* Sr<sub>3</sub>RhTi<sub>2</sub>O<sub>9</sub> in No. 164: r²SCAN bulk/shear modulus ratio 1.80, longitudinal elastic wave velocity (v<sub>l</sub>) 7.65 km/s, transverse wave speed c<sub>T</sub> 4.32 km/s, mean sound velocity v<sub>m</sub> 4.81 km/s, Debye temp. 626 K, κ<sub>min</sub> 1.7 W/m-K
* Fe<sub>2</sub>GeO<sub>4</sub> in No. 88: r²SCAN+U O 2p orbital occupancy per atom 5.2, barycentre of the filled part of the O 2p band referenced to the valence band edge E<sub>v</sub> -4.58 eV
* RbUOS<sub>2</sub> in No. 11: r²SCAN+rVV10 O 2p orbital occupancy per atom 4.4, barycentre of the filled part of the O 2p band referenced to the valence band edge E<sub>v</sub> -3.68 eV, S 3p orbital occupancy per atom 4.5, barycentre of the filled part of the S 3p band referenced to the valence band edge E<sub>v</sub> -2.14 eV
* Li<sub>3</sub>InN<sub>2</sub> in No. 206: r²SCAN size of the In NMR quadrupolar coupling C<sub>Q</sub> 31.5 MHz, highest pure quadrupole resonance frequency of indium 5.25 MHz
* LaBiS in I4/mmm: r²SCAN+rVV10 compression modulus 68 GPa
* Tl<sub>3</sub>SbSe<sub>3</sub> in No. 198: r²SCAN+rVV10 electron effective mass m<sub>n</sub>* (density of states) 2.5 m0, conduction band effective density of states N<sub>c</sub> at 300 K 9.8e+19 per cm³, gap to the next-higher conduction band 0.00 eV, effective hole mass 1.4 m0, density of states effective mass of holes 3.9 m0, valence band effective density of states N<sub>v</sub> at 300 K 1.9e+20 per cm³
* La<sub>3</sub>PSe<sub>2</sub> in No. 12: r²SCAN+rVV10 La 5d partial density of states at the Fermi level per eV per La atom 0.63, La 4f partial density of states at the Fermi level per eV per La atom 0.12, P 3p partial density of states at the Fermi level per eV per P atom 0.056, Se 4p partial density of states at the Fermi level per eV per Se atom 0.057
* Rb2BaSn2Te4 in C2/m: r²SCAN+rVV10 Rb 4p orbital occupancy per atom 6.0, barycentre of the filled part of the Rb 4p band referenced to the valence band edge E<sub>v</sub> -11.69 eV, Ba 5p orbital occupancy per atom 6.0, barycentre of the filled part of the Ba 5p band referenced to the valence band edge E<sub>v</sub> -13.34 eV, Sn 5s orbital occupancy per atom 1.7, barycentre of the filled part of the Sn 5s band referenced to the valence band edge E<sub>v</sub> -6.45 eV
* Tl2SnCl4F2 in C2/m: r²SCAN + SOC valence-band spin splitting 0.00 meV, spin-splitting parameter α of the valence band 0.00 eV Å, spin-splitting energy ΔE (CB) 0.00 meV, spin-splitting parameter α of the conduction band 0.00 eV Å
* Ra<sub>2</sub>PuO<sub>2</sub>(PO<sub>4</sub>)<sub>2</sub> in No. 12: r²SCAN shifted to the HSE06 gap index of refraction at 589 nm approximately perpendicular to the bc-plane 1.77, n (E ∥ b, λ = 589 nm) 1.79, principal refractive index at 589 nm (axis inclined 5° to c) 1.85
* Mg<sub>2</sub>CdIO<sub>6</sub> in No. 146: HSE theoretical electronic band gap 1.16 eV
* Sr<sub>2</sub>CrVO<sub>6</sub> in No. 225: r²SCAN+U shifted to the HSE06 gap direct-transition absorption coefficient α(589 nm) 0.00 per μm, limiting efficiency of a 0.5-micrometre-thick solar cell based on the direct absorption spectrum 7.4 %
* YAu in No. 63: r²SCAN mean Bader effective charge Q<sub>B</sub> of Y 1.74 e, mean Bader effective charge Q<sub>B</sub> of Au -1.74 e
* Ba2CaCu2 in P4/mbm: r²SCAN Re ε<sub>r</sub> at 633 nm wavelength -6.2, imaginary part of the dielectric constant at a wavelength of 633 nm 8.5
* Y<sub>4</sub>AlSn<sub>3</sub> in No. 25: r²SCAN Y 4d orbital occupancy per atom 2.1, occupied Y 4d band centre relative to E<sub>F</sub> -1.73 eV, Al 3p orbital occupancy per atom 2.3, occupied Al 3p band centre relative to E<sub>F</sub> -1.97 eV, Sn 5s orbital occupancy per atom 1.3, occupied Sn 5s band centre relative to E<sub>F</sub> -7.74 eV
* TlBiSnCl<sub>6</sub> in No. 102: r²SCAN+rVV10 Tl 6s orbital occupancy per atom 2.0, barycentre of the filled part of the Tl 6s band referenced to the valence band edge E<sub>v</sub> -3.52 eV, Tl 6p orbital occupancy per atom 0.7, Bi 6s orbital occupancy per atom 2.0, barycentre of the filled part of the Bi 6s band referenced to the valence band edge E<sub>v</sub> -9.94 eV, Bi 6p orbital occupancy per atom 1.8
* PuAs in No. 221: r²SCAN σ<sub>abs</sub>/V for a small spherical nanoparticle in water at λ = 400–700 nm 15 μm²/μm³, σ<sub>abs</sub>/V for a small spherical nanoparticle in water at λ = 700–1350 nm 4.6 μm²/μm³
* PaCo<sub>2</sub>Ir in No. 123: r²SCAN ρλ product along the least favorable axis 12.4 ×10⁻¹⁶ Ω m², spin polarization of the current -26 %
* MgVB<sub>4</sub> in No. 191: r²SCAN largest magnetic moment from the spin density integrated over an atomic sphere 0.82 μ_B
* K<sub>2</sub>NbO<sub>3</sub>F in No. 107: r²SCAN + SOC valence-band spin splitting 0.00 meV, spin-splitting energy ΔE (CB) 0.00 meV
* HfNi<sub>2</sub>Zn<sub>3</sub> in No. 191: r²SCAN plasma energy 4.75 eV, Fermi-surface rms average of v<sub>F</sub> 4.05 ×10⁵ m/s, resistivity–mean free path product (ρλ) 10.3 ×10⁻¹⁶ Ω m², lowest Drude plasma frequency 4.10 eV, plasma frequency along the direction where it is highest 5.83 eV, product of resistivity and electron mean free path along the most favourable axis 7.71 ×10⁻¹⁶ Ω m²
* Sc<sub>2</sub>Mn<sub>3</sub>Ir in No. 194: r²SCAN mean atomic volume 16.4 Å3/atom
* YbBiO<sub>4</sub> in No. 13: r²SCAN E<sub>f</sub> -2.02 eV per atom
* In<sub>2</sub>SnBi in No. 59: r²SCAN+rVV10 C<sub>11</sub> 92.0 GPa, C<sub>12</sub> 16.7 GPa, C<sub>13</sub> 50.3 GPa, C<sub>22</sub> 127 GPa, C<sub>23</sub> 13.5 GPa, C<sub>33</sub> 84.0 GPa